First-principles data

Sc4PtNi2Au (space group R-3m), (10-10) surface, 5.3 Å film by DFT-HSE06 → density of states within about 0.2 eV of the Fermi energy 0.571 states/eV per atom
Hf4AuGaN2 (space group P-6m2, No. 187), (11-20)-oriented surface, 8.0 Å film by DFT-PBEsol (remark: doubtful: the k-mesh, or the interpolation on it, may be too coarse) → density of states within about 0.2 eV of the Fermi energy 0.595 states/eV per atom
BaCa3Pd, (10-10) film, about 14 Å thick (on the ordered crystal's own axes), with Eu for the outermost Ba by DFT-r2SCAN → density of states within about 0.2 eV of the Fermi energy 0.738 states/eV per atom, spin polarization near the Fermi level 14.39 %, highest spin magnetic moment among all atomic sites 7.245 Bohr magnetons
HfTa3WC5 (space group I4mm, No. 107), (110)-oriented surface, 6.7 Å film by DFT-PBEsol → density of states within about 0.2 eV of the Fermi energy 0.356 states/eV per atom
TiZn (space group P4/mmm, No. 123), (101)-oriented surface, 9.0 Å film by DFT-PBEsol → density of states within about 0.2 eV of the Fermi energy 1.298 states/eV per atom
HfTiMoCu (space group P4mm, No. 99), (110)-oriented surface, 6.9 Å film by DFT-PBEsol → density of states within about 0.2 eV of the Fermi energy 1.073 states/eV per atom
Hf2CoSn (space group P2_1/m, No. 11), (100)-oriented surface, 5.4 Å film by DFT-r2SCAN → density of states within about 0.2 eV of the Fermi energy 0.712 states/eV per atom
TiPtCuAl (space group F-43m, No. 216), (110)-oriented surface, 10.8 Å film by DFT (LDA) → density of states within about 0.2 eV of the Fermi energy 0.583 states/eV per atom
Au8Al (space group I4/mmm, No. 139), (101)-oriented surface, 3.6 Å film by DFT (LDA) (remark: doubtful) → density of states within about 0.2 eV of the Fermi energy 0.446 states/eV per atom
Sr6RhSb2 (space group P-62m), (10-10) surface, 22.5 Å film by r2SCAN+SOC → density of states within about 0.2 eV of the Fermi energy 0.575 states/eV per atom
Y3Bi2S (space group P-3m1, No. 164) by DFT-HSE06 → density of states within about 0.2 eV of the Fermi energy 0.270 states/eV per atom
La2AuGe (space group P4/mmm, No. 123), (110)-oriented surface, 5.1 Å film by r2SCAN+SOC → density of states within about 0.2 eV of the Fermi energy 0.903 states/eV per atom
MgAu8Ga2 (space group C2/m, No. 12), (110)-oriented surface, 7.7 Å film by MS0 → density of states within about 0.2 eV of the Fermi energy 0.265 states/eV per atom
Ta4In (space group C2/m, No. 12), (100)-oriented surface, 13.5 Å film by DFT-r2SCAN → density of states within about 0.2 eV of the Fermi energy 1.070 states/eV per atom
Hf4CN (space group I4_1md, No. 109), (100)-oriented surface, 11.3 Å film by DFT (LDA) → density of states within about 0.2 eV of the Fermi energy 0.667 states/eV per atom
Fe8N, (101) film, about 8 Å thick by BLYP → density of states within about 0.2 eV of the Fermi energy 0.954 states/eV per atom, spin polarization near the Fermi level -23.33 %, highest spin magnetic moment among all atomic sites 2.757 Bohr magnetons
Cs2TaBr6 (space group Fm-3m, No. 225), (110)-oriented surface, 7.5 Å film by DFT-HSE06 (remark: doubtful: the cells may be in different spin or electronic states, so their differences needn't come from the stated change) → density of states within about 0.2 eV of the Fermi energy 0.569 states/eV per atom
Mo3GeSi5 (space group Imm2, No. 44) by DFT-PBEsol → density of states within about 0.2 eV of the Fermi energy 0.090 states/eV per atom
LaNiBN (space group P4/nmm, No. 129), (100)-oriented surface, 5.6 Å film by DFT-PBEsol (remark: doubtful) → density of states within about 0.2 eV of the Fermi energy 0.524 states/eV per atom
V5W4Cr (space group P4/mmm), (101) surface, 11.8 Å film by DFT-r2SCAN → density of states within about 0.2 eV of the Fermi energy 0.854 states/eV per atom
Fe2Co3Ni4 (space group C2/m, No. 12), (001)-oriented surface, 10.5 Å film by DFT-PBEsol → density of states within about 0.2 eV of the Fermi energy 1.100 states/eV per atom, spin polarization near the Fermi level -70.48 %, highest spin magnetic moment among all atomic sites 2.942 Bohr magnetons
Ni3Te2Se4 (space group C2/m, No. 12), (110)-oriented surface, 7.2 Å film by DFT (LDA) → density of states within about 0.2 eV of the Fermi energy 0.648 states/eV per atom
CrIr5 (space group P4/mmm, No. 123) by DFT-PBEsol → density of states within about 0.2 eV of the Fermi energy 0.914 states/eV per atom, Hill shear modulus 225.5 GPa, VRH-averaged elastic modulus E 562.0 GPa, C11 726.0 GPa, C12 146.5 GPa, C13 244.4 GPa
Sc4O5 (space group I4/m) by DFT (LDA) → density of states within about 0.2 eV of the Fermi energy 0.314 states/eV per atom
HfNb2WN4 (space group P-6m2, No. 187), (11-20)-oriented surface, 4.5 Å film by r2SCAN+SOC → density of states within about 0.2 eV of the Fermi energy 0.365 states/eV per atom
MnIr2Ni6 (space group P-1, No. 2), (010)-oriented surface, 8.5 Å film by DFT (LDA) (remark: not the ground state) → density of states within about 0.2 eV of the Fermi energy 1.913 states/eV per atom, spin polarization near the Fermi level -2.37 %, highest spin magnetic moment among all atomic sites 2.759 Bohr magnetons
HfTaNb (space group P3m1) by r2SCAN+SOC → density of states within about 0.2 eV of the Fermi energy 1.265 states/eV per atom, avg. Fermi velocity v_F 3.088 10⁵ m/s
Co2PtAl3, (110) film, about 8 Å thick (on the ordered crystal's own axes), with Si for the outermost Al by DFT-PBEsol → density of states within about 0.2 eV of the Fermi energy 0.536 states/eV per atom, spin polarization near the Fermi level -29.74 %, highest spin magnetic moment among all atomic sites 0.485 Bohr magnetons
MgLaIrGe2 (space group I-4m2, No. 119), (100)-oriented surface, 8.3 Å film by BEEF-vdW → density of states within about 0.2 eV of the Fermi energy 0.646 states/eV per atom
C49 TiSi2 (space group Cmcm, No. 63), (110)-oriented surface, 13.6 Å film by DFT-HSE06 → density of states within about 0.2 eV of the Fermi energy 0.215 states/eV per atom
Mg6MnGa2 (space group P-62m, No. 189) by MS1 (remark: not the ground state) → density of states within about 0.2 eV of the Fermi energy 0.539 states/eV per atom, spin polarization near the Fermi level -28.81 %, highest spin magnetic moment among all atomic sites 3.901 Bohr magnetons
Ce2Si7 (space group Cmmm), (110) surface, 17.1 Å film by DFT-r2SCAN (remark: doubtful: the average over energy may be far from the value at the Fermi level itself, and can even change the other way) → density of states within about 0.2 eV of the Fermi energy 0.825 states/eV per atom